Calculated properties

Within DFT (LDA), ordered Si2.5Ge0.5N4 (#6) (under uniaxial strain of -1.2% in the [010] direction) is found to have a hole mass (harmonic mean over directions) of 1.087 m_e. Within MACE-MPA-0 (machine-learned potential), TiSnSi2O8 (P3) (P3 order with 50% unlike pairs) is found to have a volume of 19.5 Å³/atom. Within PET-OMat-S (machine-learned potential), wurtzite ZnTe (+0.8% biaxial strain parallel to (0001)) is found to have an energy relative to the unstrained cell of 1.081 meV/atom and a mean in-plane stress, positive in tension of 0.724 GPa. Within optB88-vdW, Ga2 In1 P3 (#156) (-0.75% biaxial strain parallel to (0001)) is found to have an electron effective mass of 0.08 m_e. Within DFT-HSE06, Cu2 In1 O4 Sc1 (#164) (under uniaxial strain of +2% in the [1-100] direction) is found to have a calculated band gap of 1.92 eV. Within DFT-PBEsol, Y2O3 (R-3c) (+1.5% biaxial strain in the (0001) plane, other dimensions held) is found to have a calculated smallest direct gap of 4.239 eV. When unstrained Y2O3 (cubic, Ia-3) is measured, the band gap is 5.6 eV. Within DFT-r2SCAN, Hf1 Nb2 O9 Pb3 (#65) (+1% biaxial strain parallel to (001)) is found to have a longest distance from Nb to its first shell of neighbours of 2.071 Å and a strain normal to the (001) plane of -0.637 %. Within PBEsol+U, Cd1 S1 Se1 Zn1 (#160) (+0.5% biaxial strain parallel to (0001)) is found to have a volume of 23.2 Å³/atom.